DFT results

Formula  Case  Method  Remark  Oxygen-17 quadrupolar coupling C_Q [MHz]  Asymmetry parameter η of the electric field gradient tensor
amorphous In-Ga oxide (In:Ga = 2:1)  O atom (bonded to 2 In and 1 Ga; 2.86 Å from the defect) at interstitial H (charge -1; as H on metal; nearest metals Ga at 1.8 Å, In at 1.8 Å, In at 2.9 Å, Ga at 3.0 Å and Ga at 3.3 Å)  DFT (r2SCAN)  such values missed their lab check; a learned potential made the glass; usually not the lowest form at this charge  4.69  0.46